Calculated properties

We ran DFT-r2SCAN on NbCu4Sn (space group F-43m) (no spin) and found that its density is 9.17 g/cm³, its cohesive energy is 4.05 eV/atom and its states at Fermi level is 1.056 per eV per atom.
We ran r2SCAN+rVV10 on MgS (space group F-43m) and found that its electrons' distance to the next band at their edge is 4.45 eV, its holes' least distance to the next band, among the states near their edge is 0.00 eV, its hole mass in the lightest direction is 1.55 mₑ, its hole mass in the heaviest direction is 1.55 mₑ, its distance from the holes' edge to the other spin's is 0.00 eV and its holes' distance to the next band at their edge is 0.00 eV.
When ε-Ti2N (space group P42/mnm) is calculated with r2SCAN+rVV10, the magnetic moment is 0.00 μB per atom.
We ran DFT-r2SCAN on the (1 0 -1) surface of Mn<sub>3</sub>Pd<sub>7</sub> (space group C2/m) and found that its work function is 4.42 eV.
When GdNiGe (space group Pnma) is calculated with DFT-r2SCAN, the volume is 18.0 Å³ per atom.
We ran DFT-r2SCAN on the (10-10) surface of Hf<sub>4</sub>SiN<sub>3</sub> (space group P6<sub>3</sub>/mmc) and found that its adsorption energy of whole N2 in r2SCAN is -1.01 eV.
When Ta4AlC3 (space group P63/mmc) (compare: mixture) is calculated with PBEsol against the same mixture relaxed again, the energy in PBEsol above the mixture of its competing phases is 0.0 meV per atom.
When the (1 0 0) surface of NaHgAsO<sub>4</sub> (space group Cmcm) is calculated with DFT-r2SCAN, the surface energy is 0.40 J/m².
When tetragonal Ge1 Ni2 P1 Tb1 (space group I4mm, #107) is calculated with DFT-r2SCAN, the formation energy is -0.93 eV per atom.
When normal spinel MnGa<sub>2</sub>O<sub>4</sub> is calculated with r2SCAN+U, the bulk modulus is 185 GPa.
When Li4ZrTiN4 (space group P-3m1) is calculated with DFT-r2SCAN, the magnetic moment is 0.00 μB per atom.
When cubic Ag1 Cu4 Dy1 (space group F-43m, #216) is calculated with DFT-r2SCAN, the volume is 14.7 Å³ per atom.
We ran DFT-r2SCAN on ThAu2Si2 (space group I4/mmm) and found that its magnetic moment is 0.00 μB per atom.
We ran the study of adsorption in HSE06 (starting from r2SCAN's structures) on the (010) surface of BaCaTi2O6 (space group Amm2) (slab: large) and found that its adsorption energy of H by HSE06 is 0.01 eV.
When Nd<sub>2</sub>RhSi<sub>3</sub> (space group P6/mmm) is calculated with r2SCAN+rVV10, the elongation of the equilibrium shape is 1, the flatness of the equilibrium shape is 1.082, the mean surface energy of the equilibrium shape is 1.52 J/m², the formation energy of a 5 nm particle is -0.734 eV per atom and the sphericity of the equilibrium shape is 0.93.
When Zr4TiN5 (space group C2/m) is calculated with DFT-r2SCAN, the shear modulus is 157 GPa and the Young's modulus is 393 GPa.
We ran DFT-r2SCAN on the (3 3 1) surface of fcc Os and found that its surface energy is 3.41 J/m².
When Co<sub>16</sub>Si<sub>15</sub>As (space group Fm-3m) is calculated with DFT-r2SCAN, the volume is 10.7 Å³ per atom.
We ran DFT-r2SCAN on Zr<sub>2</sub>Ni<sub>2</sub>Si<sub>3</sub> (space group Cmcm) and found that its formation energy is -0.83 eV per atom.
When antiferrodistortive SrTiO<sub>3</sub> is calculated with DFT-r2SCAN, the density is 5.11 g/cm³, the energy above competing phases is -47 meV/atom and the cohesive energy is 6.45 eV/atom. In the lab, SrTiO3 (Pm-3m) shows a density of 5.1 g/cm³ (synthetic, specific gravity).
When Hf<sub>3</sub>ZnO (space group Cmcm) is calculated with r2SCAN+rVV10, harmonic, the lowest optical phonon at Γ (negative if imaginary) by r2SCAN is 81 cm⁻¹, the highest phonon at Γ without the LO shift by r2SCAN is 443 cm⁻¹, the lowest phonon among the waves that double the cell (negative if imaginary) by r2SCAN is 44 cm⁻¹, the most imaginary phonon (negative, or 0 if there is none) by r2SCAN is 0 cm⁻¹, the top of the phonon spectrum by r2SCAN is 443 cm⁻¹ and the mean phonon frequency by r2SCAN is 190 cm⁻¹.
When the (1 0 0) surface of BaSrCaMoO<sub>6</sub> (space group F-43m) is calculated with r2SCAN+rVV10 (remark: from the mean of two faces 0.3 eV apart; about 0.6 eV more on a face of like energy; the crystal distorts in a learned potential), the semilocal electron affinity is 2.77 eV and the semilocal ionisation energy is 5.24 eV.
We ran DFT-r2SCAN on the (1 1 0) surface of AgAuSe (space group C2/m) and found that its surface energy is 0.32 J/m².
When the (0 2 1) surface of Y<sub>3</sub>Ni (space group Pnma) is calculated with DFT-r2SCAN, the work function is 3.22 eV.
When the (1 1 2) surface of SrMg<sub>6</sub>Al<sub>2</sub> (space group P4/mmm) is calculated with r2SCAN+rVV10, the work function is 3.83 eV.
We ran DFT-HSE06 on RbCaAs (space group P4/nmm) and found that its calculated least direct gap is 2.32 eV and its calculated band gap with spin-orbit coupling is 2.09 eV.
When the (02-21) surface of AgTaO<sub>3</sub> (space group R-3c) is calculated with DFT-r2SCAN, the surface energy is 1.00 J/m².
We ran r2SCAN+rVV10 on the (0001) surface of La4S2Cl3 (space group P-3m1) and found that its surface energy is 0.11 J/m².
When Hg<sub>3</sub>In<sub>2</sub>Te<sub>6</sub> (space group C2) is calculated with r2SCAN+rVV10, the density is 6.93 g/cm³, the energy above competing phases is 2 meV/atom and the cohesive energy is 2.33 eV/atom.
When Ba24ZrMo7O48 (space group P1) is calculated with DFT-r2SCAN (remark: the magnetic order is undecided), the largest atomic moment is 0.71 μB, the magnetisation is 0.02 T and the lead of parallel spins over the best other order is 0.0 meV per magnetic atom.
We ran HSE06+D3 on Mg<sub>4</sub>ZnO<sub>5</sub> (space group I4/m) and found that its magnetic moment is 0.00 μB per atom.
We ran HSE06's gap, shifted by Allen-Heine-Cardona theory (r2SCAN) and a learned potential's expansion (of a structure that only it relaxed) on CaCrO<sub>4</sub> (space group I4<sub>1</sub>/amd) and found that its band gap at 300 K, with r2SCAN's phonons is 3.06 eV.